amorphous InGaZnO4 of low density (5.24 g/cm³), Zn atom (bonded to 4 O; 2.85 Å from the defect) at an O vacancy holding one H (charge -1; as H on metal; the missing O was bonded to 1 In, 1 Ga and 1 Zn; nearest metals Ga at 1.7 Å, Zn at 1.9 Å, Zn at 2.9 Å, In at 3.2 Å and In at 3.6 Å) by HSE06 on r²SCAN geometries (remark: such values missed their lab check; a learned potential made the glass; it may ionize in a larger cell; metals trap two of the electrons, and in HSE06 such forms are almost never as stable as charge +1; the sign means little, as η is near 1) => ⁶⁷Zn quadrupole coupling constant (C_Q) -30.6 MHz